1. (0001)-oriented rhombohedral Nb2WMo2 surface (#166), 9.2 Å film: optB86b-vdW workfunction 4.1 eV
2. rhombohedral Sn2Ge5Si (#160), neutral germanium-on-tin antisite (GeSn) (next to 4 Ge), 32-atom cell, from the pure elements: PET-OMat-S (machine-learned potential) ΔEf -0.1 eV
3. LuScNi2Sb2 (R3m), (11-20) surface, 4.3 Å film: SevenNet-l3i5+D3(BJ) (machine-learned potential) γ_surf 1.6 J/m²
4. (10-11)-oriented hexagonal NiAl surface (#191), 7.6 Å film: DFT-LDA N(E) within ~0.2 eV of EF 0.639 states/eV per atom
5. 15R-SiC, neutral silicon vacancy (VSi) (site 2 of 5), 70-atom cell: HSE03 theoretical max. energy gap near EF 0.903 eV, theoretical E_gap (HOMO-LUMO) 0.000 eV, total spin moment per cell 2 μB, largest local spin magnetic moment μ_spin 0.382 μB; vs observed: undoped SiC (15R, R3m): band gap 3.05 eV (indirect, exciton gap)
6. hexagonal NbW2MoS8 (#187), neutral sulfur-on-tungsten antisite (SW), 36-atom cell: vdW-DF N(E) within ~0.4 eV of EF 0.288 states/eV per atom
7. wurtzite AlN (P63mc), (10-10) surface, 10.8 Å film: PBE+D3 (remark: doubtful: it includes the strain energy of another functional's geometry) γ_surf 2.7 J/m²
8. rhombohedral RbKH2 (#166): DFT (PBE) a-axis lattice constant 4.136 angstrom, unit cell dimension c 20.30 angstrom, D_calc 2.097 g/cm³, average nearest-neighbor distance 2.903 angstrom, minimum distance between any two atoms 2.879 angstrom
9. GeCrTe3, neutral Te-on-Cr antisite in a sheet, 30-atom cell, from the pure elements: r2SCAN meta-GGA ΔEf 2.3 eV
10. D022 VPt3 (I4/mmm), (100) surface, 3.8 Å film: DFT (PBEsol) N(E) within ~0.2 eV of EF 1.217 states/eV per atom, spin polarisation of the electronic states near the Fermi level 24.60 %, largest local spin magnetic moment μ_spin 0.685 μB
11. (001)-oriented monoclinic Ge2Si3 surface (#12), 10.7 Å film, hydrogen-capped: DFT-LDA electron affinity χ 3.8 eV
12. (001)-oriented Si surface, 4.1 Å film, hydrogen-capped: DFT-LDA electron affinity χ 3.7 eV